Cd4Te3Se (space group P63mc); bond-order (force field); energy of mixing ΔE_mix (reference states: CdTe and CdSe, both in space group P63mc) 6.383 meV atom⁻¹